Li4Zn3 (space group I4/mmm, #139) by DFT-LDA (remark: doubtful: it includes the strain energy of another functional's geometry) => formation energy -0.07 eV/atom
Ti2AlC MAX phase, +4.5% biaxial strain parallel to (10-10) by HSE03 => N(E) within ~0.2 eV of EF 0.272 states/eV per atom, strain energy per atom 55.52 meV per atom, average in-plane stress (σxx + σyy)/2 (tensile > 0) 13.13 GPa
C32H34N2O2S2 (space group P-1) by rVV10 (remark: doubtful: the cell isn't fully relaxed) => lowest zone-centre optic mode frequency (negative when imaginary) 32.78 cm-1
Cd2Zn2Hg2S3Se3 (space group P1, #1), P1 ordered phase, 75% dissimilar pairs by r2SCAN meta-GGA => average electron effective mass 0.09 m0
BaCaSn2O6 (space group P4/mmm, #123) by r2SCAN meta-GGA => formation energy -2.43 eV/atom
HfTiO4 (space group P-4m2, #115) by DFT (PBEsol) (remark: doubtful) => directionally averaged hole effective mass (harmonic mean) 1.134 m0
Cu4ReTe3Se (space group Cm, #8), constrained to the Cu4MnTe3Se lattice by HSE06 hybrid DFT => net magnetization 0.33 μB per atom
SrZrSeO6 (space group P312, #149), constrained to the SrZrTeO6 lattice by DFT-LDA => calculated Eg 1.74 eV
cubic TlCdF3 by DFT (PBEsol) (remark: doubtful: two programs disagree under PBEsol) => cell volume per atom 17.1 Å³ per atom
CaCuAuSn2 (space group P-1, #2) by r2SCAN meta-GGA => formation energy -0.42 eV/atom
C10H20MgO12 (space group P-1, #2), at 0.5 GPa by HSE06+D3(BJ) (remark: doubtful) => directionally averaged hole effective mass (harmonic mean) 3.984 m0
Fe3Co4Pt3 (space group P3m1, #156) by HSE06 hybrid DFT => N(E) within ~0.2 eV of EF 0.346 states/eV per atom, degree of spin polarisation around EF -26.51 %, largest atomic spin magnetic moment 3.176 μ_B
CaAu2Sn7 (space group I4/mmm, #139) by MACE-MPA-0 (machine-learned potential) => cell volume per atom 26.8 Å³ per atom
ScV2B6 (space group P6/mmm), P6/mmm order with 42% unlike pairs by DFT (PBEsol) => shear sound speed (polycrystalline) 7.289 km/s, Debye temperature derived from elastic moduli 1177 K
Ta6MoW4Cu (space group Imm2) by HSE06 hybrid DFT => calculated Eg 0.00 eV
SrCa2TeN4 (space group Pmn21, #31) by HSE06 hybrid DFT (remark: doubtful: two programs disagree under PBEsol) => RI at 589 nm 2.133
CoNb6 (space group I4/mmm, #139), uniaxial strain ε = +0.75% along [001] by DFT (PBEsol) => calculated Eg 0.00 eV
V2CTe (space group P63/mmc, #194) by r2SCAN meta-GGA => elastic modulus C33 244.4 GPa, elastic modulus C44 43.74 GPa, polycrystalline Poisson's ratio ν (Hill average) 0.333, longitudinal acoustic velocity (polycrystalline average) 5.596 km/s, shear sound speed (polycrystalline) 2.801 km/s, Debye temperature derived from elastic moduli 389.6 K
Ti2Pb3 (space group Fdd2), on the lattice of Ti2In3 by r2SCAN meta-GGA => nearest-neighbor distance averaged over all atoms 2.853 Å, mean distance d_avg of the 12 nearest atoms from the Pb site 3.074 Å
MnAl6Ge2 (space group P-62m), on the lattice of MnAl6Sn2 by HSE06 hybrid DFT => N(E) within ~0.2 eV of EF 0.316 states/eV per atom, degree of spin polarisation around EF 0.18 %, largest atomic spin magnetic moment 2.775 μ_B
Pb2SiC (space group R3m, #160), at 1 GPa by HSE06 hybrid DFT => N(E) within ~0.2 eV of EF 0.232 states/eV per atom
Mn3Sn (space group Pm-3n, #223), constrained to the V3Sn lattice by PET-OMat-S (machine-learned potential) => G_VRH 20.68 GPa, E_VRH 55.60 GPa, elastic modulus C11 158.7 GPa, elastic modulus C12 9.72 GPa, elastic modulus C44 5.28 GPa, polycrystalline Poisson's ratio ν (Hill average) 0.344
C14H6Br2O2 (space group P-1) by HSE06+D3(BJ) => calculated Eg 2.21 eV
ScTlF6 (space group R-3, #148) by DFT (PBEsol) => average electron effective mass 0.88 m0